Neutral antisite Zn on the Na sublattice in post-perovskite NaZnF3 (space group Cmcm, #63) (periodic cell with 30 atoms) was studied in r2SCAN+rVV10, where its net spin magnetic moment per cell equals 0.926 μB and its maximum site-projected spin moment equals 0.350 μB. Within TM, Sn-site vanadium in Sr2SnO4 (space group P4_2/ncm, #138) (1 in every 4 substituted) is found to have a net spin magnetic moment per cell of 1 μB and a maximum site-projected spin moment of 0.926 μB. Zn-site vanadium in sphalerite ZnTe (12.5% V-doped) was studied in HSE06, where its net spin magnetic moment per cell equals 3 μB and its maximum site-projected spin moment equals 2.590 μB. In-site Fe (site 3 of 3) in In6NPAs4 (space group C2, #5) (1 in every 24 substituted) was studied in r2SCAN+rVV10 (remark: doubtful: the moment doesn't fit the electron count, so bands are partly filled on this k-mesh), where its net spin magnetic moment per cell equals 4.75 μB and its maximum site-projected spin moment equals 3.467 μB. Within r2SCAN, P-site Si in a sheet of MgPSe3 (7.14% Si-doped) (remark: doubtful: the moment doesn't fit the electron count, so bands are partly filled on this k-mesh) is found to have a net spin magnetic moment per cell of 0.504 μB and a maximum site-projected spin moment of 0.033 μB. Within r2SCAN, Na-site Hg in NaAg3HfS4 (space group P-43m, #215) (1 in every 4 substituted) is found to have a net spin magnetic moment per cell of 1 μB and a maximum site-projected spin moment of 0.366 μB. Bi-site Pd in rhombohedral Ba2BiTaO6 (1 in every 4 substituted) was studied in PBEsol (remark: doubtful), where its net spin magnetic moment per cell equals 0.388 μB and its maximum site-projected spin moment equals 0.240 μB. Within HSE12s, Nb-site Ta (site 2 of 2) in Nb2MoSe4Te2 (space group P3m1, #156) (25% Ta-doped) (remark: doubtful: the cells may be in different spin or electronic states, so their differences needn't come from the stated change) is found to have a net spin magnetic moment per cell of 1.978 μB and a maximum site-projected spin moment of 0.756 μB. A neutral Cs self-interstitial in Cs2BiCl5 (space group I4mm, #107) (periodic cell with 32 atoms) was studied in PBEsol+D3, where its net spin magnetic moment per cell equals 1 μB and its maximum site-projected spin moment equals 0.258 μB. Ba-site La (5-fold site) in Ba2OFAt (space group C2/m, #12) (1 in every 12 substituted) was studied in PBEsol (remark: doubtful: the k-mesh, or the interpolation on it, may be too coarse), where its net spin magnetic moment per cell equals 0.926 μB. Within PBEsol, B-site Ni in Mg3BN3 (space group P4/mmm, #123) (1 in every 4 substituted) is found to have a net spin magnetic moment per cell of 1 μB and a maximum site-projected spin moment of 0.988 μB. Within LDA, Pt substituting for Co (site 1 of 2) in Ca3Co2O6 (space group R-3c) (1 in 8) is found to have a net spin magnetic moment per cell of 10.99 μB and a maximum site-projected spin moment of 2.614 μB. Within PBEsol, Pt-site Li in 1T-PtS2 (space group P-3m1, #164) (1 in every 9 substituted) (remark: doubtful) is found to have a net spin magnetic moment per cell of 0.391 μB and a maximum site-projected spin moment of 0.051 μB. Ge substituting for Bi in Cs2LaBiSe4 (space group P2/m) (1 in 4) was studied in r2SCAN, where its net spin magnetic moment per cell equals 1 μB and its maximum site-projected spin moment equals 0.159 μB. A neutral interstitial He atom in ScNiF5 (space group C2/c, #15) (periodic cell with 28 atoms) was studied in r2SCAN+rVV10 (remark: not the ground state), where its net spin magnetic moment per cell equals 8 μB and its maximum site-projected spin moment equals 1.763 μB. Within MS-PBEl, a neutral Cd vacancy defect (site 1 of 2) in MgCdS2 (space group R3m, #160) (periodic cell with 32 atoms) is found to have a net spin magnetic moment per cell of 1.996 μB and a maximum site-projected spin moment of 0.318 μB.